DFT results

Na$_{i}$ in 3C-SiC (charge state +1, free-carrier scattering neglected) was studied in PBEsol (partly with r2SCAN force constants) + T-matrix and Boltzmann transport (remark: the same calculation in r2SCAN missed its lab check on dopants that give free carriers; the defect's scattering is probably a little low; may not be converged in the phonon mesh), where its 300 K lattice thermal conductivity at a defect density of 1E17 cm-3 equals 482 W/(m K), its lattice thermal conductivity at 300 K for a defect concentration of 1 × 10¹⁸ cm⁻³ equals 475 W/(m K), its phonon thermal conductivity at 300 K and a defect density of 1 × 10¹⁹ cm⁻³ equals 419 W/(m K), its κ$_{L}$ at 300 K with 1 × 10²⁰ defects/cm³ equals 254 W/(m K) and its 300 K lattice thermal conductivity at a defect density of 1E21 cm-3 equals 116 W/(m K).